| formula | space group | system | functional | remark | result |
|---|---|---|---|---|---|
| FePSe | P21/c | - | r2SCAN | - | V/N 14.4 Å³ per atom |
| Pt2Sc | Fddd | Ni_Pt defect (next to 6 Pt and 6 Sc), 1 in 16 | HSE06 | - | density of states within about 0.4 eV of the Fermi energy 0.283 states/eV per atom |
| Zr2AlN | R-3m | - | OFR2 | - | density of states within about 0.2 eV of the Fermi energy 0.377 states/eV per atom; Fermi-surface average of vF 4.596 10⁵ m/s |
| In2NbTa2Se6(10-11) surface | R32 | 10.1 Å film | HSE06 | doubtful: it includes the strain energy of another functional's geometry | surface energy per unit area 0.87 J m-2 |
| Li2SeI6 | R-3 | - | LDA | doubtful: it includes the strain energy of another functional's geometry | formation energy -0.89 eV/atom |
| Sn8Cu3Au5 | P-3m1 | - | PBEsol | - | density of states within about 0.4 eV of the Fermi energy 0.348 states/eV per atom |
| CuNiCo4 | P-6 | neutral Co_Ni defect, 36-atom cell, from the pure elements | PBEsol | - | E_f -0.04 eV |
| Pt9NbZr2 | P4/mmm | - | LDA | doubtful: the average over energy may be far from the value at the Fermi level itself, and can even change the other way | density of states within about 0.4 eV of the Fermi energy 0.703 states/eV per atom |
| Tl2MnSnBr6 | R-3 | - | HSE06 | - | calculated band gap 2.68 eV |
| PdHf2H2(101) surface | I4/mmm | 12.2 Å film | rev-vdW-DF2 | doubtful: it includes the strain energy of another functional's geometry | surface energy per unit area 2.10 J m-2 |
| SnTi2N | - | (11-20) slab, about 8 Å thick (on the ordered crystal's own axes) | PBEsol | - | workfunction 3.66 eV |
| AlSc4YN6 | Pm | neutral V_Sc defect (site 2 of 4), 24-atom cell, from the pure elements | r2SCAN+D3(BJ) | - | E_f 10.17 eV |
| USiSe | I4/mmm | (100) surface, 3.9 Å film | LDA | - | density of states within about 0.2 eV of the Fermi energy 2.673 states/eV per atom; spin polarisation of the electronic states near the Fermi level 86.96 %; maximum local spin moment 1.696 μB |
| Ta2W3Mo4 | P-3m1 | (11-20) surface, 6.7 Å film | SG4 | doubtful: it includes the strain energy of another functional's geometry | surface energy per unit area 3.49 J m-2 |
| InCdBr3 | Pnma | Te substituting for Br (2-fold site), 1 in 24 | MACE-MPA-0 (machine-learned potential) | - | energy of substitution 1.42 eV |
| Ga4Rh3IrLa2 | C222 | Y_La defect, 1 in 6 | r2SCAN+SOC | - | density of states within about 0.4 eV of the Fermi energy 0.474 states/eV per atom |
| NiRuMo2(100) surface | I4/mmm | 5.7 Å film | rMS-RPBEl | - | workfunction 4.22 eV |
| CsZnInCl6 | P312 | (11-20) surface, 12.9 Å film | PBEsol | - | surface energy per unit area 0.10 J m-2 |
| TiMo2Al | F-43m | (110) surface, 8.8 Å film | EAM (force field) | - | surface energy per unit area 1.52 J m-2 |
| Rh4PdAl5 | P4/mmm | (110) surface, 8.3 Å film | SG4 | - | calculated band gap 0.00 eV |
| InNiSn | F-43m | Co substituting for Ni, 1 in 8 | r2SCAN | - | cell length a 6.163 angstrom; average nearest-neighbor distance at the 8-coordinate dopant site 2.653 angstrom; volumetric strain based on volume per atom -0.279 % |
| Ba2LaAu | P4mm | (110) surface, 5.5 Å film | WC | doubtful: it includes the strain energy of another functional's geometry | surface energy per unit area 0.67 J m-2 |
| ZnCuPdCa(11-20) surface | R3m | 4.3 Å film | HSE06 | - | calculated band gap 0.00 eV |
| ordered Sc0.875Al0.125N | P2/m | neutral V_Sc defect (site 1 of 5), 32-atom cell | r2SCAN+rVV10 | doubtful: the moment doesn't fit the electron count, so bands are partly filled on this k-mesh | cell spin magnetic moment 1.339 μB; maximum local spin moment 0.289 μB |
| Ag5Zr(100) surface | C2/m | 13.1 Å film | r2SCAN+SOC | doubtful: it includes the strain energy of another functional's geometry | surface energy per unit area 1.22 J m-2 |
| SnHfPb2O6 | R3 | neutral Hf_Pb defect (site 1 of 2), 30-atom cell | PBEsol | - | calculated largest energy gap near the Fermi level 1.992 eV; calculated gap between the highest occupied and lowest unoccupied levels 1.992 eV |
| LiMgLa2Au4Zn4 | C2/m | - | SevenNet-l3i5 (machine-learned potential) | - | S-wave velocity of the polycrystalline material 1.093 km/s; Debye temperature from elastic constants 134.5 K |
| ordered Rb2S0.5Te0.5 | R-3m | - | MACE-MPA-0+D3(BJ) (machine-learned potential) | - | V/N 44.0 Å³ per atom |
| ZnRu5NiHf | Amm2 | - | PBEsol | - | V/N 13.8 Å³ per atom |
| Zn2Cu7(10-10) surface | P-62m | 6.0 Å film | HSE06 | - | workfunction 4.44 eV |
| NaBC | P63/mmc | Sr_Na defect, 12.5% Sr | mTASK | doubtful | cell spin magnetic moment 0.948 μB |
| AlTi2C MAX phase | P63/mmc | Mo_Al defect, 1 in 8 | PBEsol | - | cell length a 3.020 angstrom; c-axis lattice parameter 13.64 angstrom; average nearest-neighbor distance at the 12-coordinate dopant site 2.923 angstrom; volumetric strain based on volume per atom -1.122 % |